Formula; Symmetry; Case; Theory; Remark; Maximum host-atom displacement [Å]
Ag3Ba5; Fmmm, #69; neutral interstitial He atom, 32 atoms/cell; DFT-r2SCAN; -; 0.105
MgCd3SeTe3; R3m; neutral Cd interstitial, 32-atom cell; DFT-r2SCAN; -; 0.161
Sc4PAsSb2; P2/m, #10; neutral interstitial As, 32 atoms/cell; DFT-r2SCAN; -; 0.380
MoW; R3, #146; neutral interstitial O atom, 32 atoms/cell; DFT-r2SCAN; -; 0.263
Mg4BaGe2Si; P4/mmm, #123; neutral interstitial Ge, 32 atoms/cell; DFT-r2SCAN; -; 3.555
CuAgAsO4; I-4, #82; neutral interstitial Li atom, 28 atoms/cell; DFT-r2SCAN; -; 0.279
Pb5CdS3Se3; Pmm2; neutral Li interstitial, 24-atom cell; DFT-r2SCAN; -; 0.349
Sn8Si7C; P1, #1; neutral vacant Sn site (site 2 of 8), 32 atoms/cell; DFT-r2SCAN; -; 0.673
AlMnTlF6; P312, #149; neutral interstitial O atom, 27 atoms/cell; DFT-r2SCAN; -; 1.230
Ag2Ba4O; P2_1/m, #11; neutral vacant Ba site (14-fold site), 28 atoms/cell; DFT-r2SCAN; -; 0.572
Y4Ga3Al; Pmm2; neutral Xe interstitial, 32-atom cell; DFT-r2SCAN; -; 0.377
Si4C; Imm2; neutral Cu interstitial, 30-atom cell; DFT-r2SCAN; -; 0.979
WHfO5; C2/m, #12; neutral interstitial Hf, 28 atoms/cell; DFT-r2SCAN; -; 0.767
Sc3Co2In4; P-6; neutral Sc-on-In antisite (10-fold site), 27-atom cell; DFT-r2SCAN; -; 0.107
Ga8AsSb7; Amm2, #38; neutral interstitial As, 32 atoms/cell; DFT-r2SCAN; -; 0.785
Sn4Ge3; P1, #1; neutral interstitial Li atom, 28 atoms/cell; DFT-r2SCAN; -; 0.063
In3Rh2Ti3; P-62m, #189; neutral interstitial B atom, 24 atoms/cell; DFT-r2SCAN; -; 0.352
Li10N3Br; P-6m2, #187; neutral interstitial Xe atom, 28 atoms/cell; DFT-HSE06; -; 1.466
PbCs2F6; P-3m1, #164; neutral interstitial Pb, 27 atoms/cell; DFT-r2SCAN; -; 1.540
Zn9Au2Ca3; C2/m, #12; neutral interstitial Au, 28 atoms/cell; DFT-r2SCAN; -; 2.005
Ga4SrBaO8; P-31m, #162; neutral interstitial Cu atom, 42 atoms/cell; DFT-r2SCAN; -; 0.415
Al3AuY4; P4/mmm, #123; neutral interstitial Y, 32 atoms/cell; DFT-r2SCAN; -; 2.029
Al3Cu2Ba; P6/mmm, #191; neutral interstitial Al, 36 atoms/cell; DFT-r2SCAN; doubtful: a label or description may not fit the structure that was computed; 2.263
Zn2Ag3La; P6/mmm, #191; neutral interstitial La, 36 atoms/cell; DFT-r2SCAN; -; 2.422